DFT results

An O atom (bonded to 2 In and 1 Zn; 2.01 Å from the defect) at an O vacancy (charge +2; the missing O was bonded to 3 In; nearest metals In at 1.9 Å, In at 2.1 Å, In at 2.6 Å, Zn at 2.9 Å and Zn at 3.3 Å) in amorphous InZnO_x (In/Zn = 1/1) was studied in DFT (r2SCAN) (remark: not checked against measurements; a learned potential made the glass; without the cell's charged background, about 0.2 eV higher per unit of positive charge; with the core hole its sign may differ), where its initial-state O 1s binding-energy shift (relative to its element's mean in the defect-free film) equals 0.31 eV and its initial-state O 1s binding-energy shift (relative to the same atom without the defect) equals 0.23 eV. An O atom (of a hydroxyl; neighbours Ga at 2.01 Å (which has 5 O), Zn at 2.01 Å (4 O), Zn at 2.10 Å (5 O); H at 0.971 Å; 0.97 Å from the defect) at interstitial H (charge +1; as a hydroxyl; nearest metals Ga at 2.4 Å, Zn at 2.4 Å, Zn at 2.5 Å, Zn at 2.8 Å and Ga at 2.9 Å) in amorphous InGaZnO4 (a-InGaZnO4) was studied in DFT (r2SCAN) (remark: not checked against measurements; a learned potential made the glass; without the cell's charged background, about 0.2 eV higher per unit of positive charge; with the core hole its sign may differ), where its initial-state O 1s binding-energy shift (relative to its element's mean in the defect-free film) equals 0.66 eV and its initial-state O 1s binding-energy shift (relative to the same atom without the defect) equals 0.82 eV. An O atom (bonded to 2 In and 1 Ga; 2.71 Å from the defect) at interstitial H (charge -1; as H on metal; nearest metals In at 1.8 Å, In at 2.0 Å, Ga at 2.8 Å, In at 3.1 Å and Zn at 3.2 Å) in amorphous 2:2:1 indium-gallium-zinc oxide was studied in DFT (r2SCAN) (remark: not checked against measurements; a learned potential made the glass; usually not the lowest form at this charge; without the cell's charged background, about 0.2 eV higher per unit of positive charge; with the core hole its sign may differ), where its initial-state O 1s binding-energy shift (relative to its element's mean in the defect-free film) equals 0.48 eV and its initial-state O 1s binding-energy shift (relative to the same atom without the defect) equals -0.04 eV. An O atom (bonded to 3 Ga; 2.96 Å from the defect) at interstitial H (charge -1; as a hydroxyl; nearest metals Ga at 2.4 Å, Ga at 2.6 Å, Ga at 2.6 Å, Ga at 2.8 Å and Zn at 2.8 Å) in amorphous Ga-Zn oxide (Ga:Zn = 5:1) was studied in DFT (r2SCAN) (remark: not checked against measurements; a learned potential made the glass; it may ionize in a larger cell; metals trap two of the electrons, and in HSE06 such forms are almost never as stable as charge +1; includes a lasting rearrangement of the glass; without the cell's charged background, about 0.2 eV higher per unit of positive charge; with the core hole its sign may differ), where its initial-state O 1s binding-energy shift (relative to its element's mean in the defect-free film) equals -0.09 eV and its initial-state O 1s binding-energy shift (relative to the same atom without the defect) equals -0.48 eV.